First-principles data

## Hg2GeSe4 in I-4
r²SCAN results
maximum eigenvalue of the hole effective-mass tensor: 0.77 m_0
vertical energy spacing from the valence band edge to the next band below: 0.00 eV
minimum energy separation to the next conduction band for states near the CBM: 1.59 eV
minimum splitting between the top two valence bands near the VBM: 0.00 eV
abs(E_c↑ − E_c↓): 0.00 eV
energy separation between the VBM and the opposite-spin valence band edge: 0.00 eV

## tetragonal Au4 In2 Sr1 in #139
r²SCAN results
net magnetization: 0.00 μB per atom

## monoclinic lead tellurite in #14
G₀W₀@r2SCAN (with r2SCAN's spin-orbit coupling added) results
calculated lowest direct energy gap at the G0W0 level including spin–orbit interaction: 3.67 eV
calculated E_g,dir − E_g (G0W0+SOC): 0.03 eV

## Sr2CeTa2N6 in I4/mmm
HSE06 results
calculated minimum direct band gap: 1.86 eV

## monoclinic Cl1 I1 La1 O6 Y1 in #13
r²SCAN results
volume per atom: 15.4 Å³/atom

## tetragonal H1 Ni1 Ti1 in #123
r²SCAN results
heat of formation: -0.36 eV per atom

## rhombohedral Li9 Si4 Zn2 in #160
r2SCAN+rVV10 results
volume per atom: 14.8 Å³/atom

## tetragonal Cd1 Hg1 Pb3 in #107
r²SCAN results
volume per atom: 28.0 Å³/atom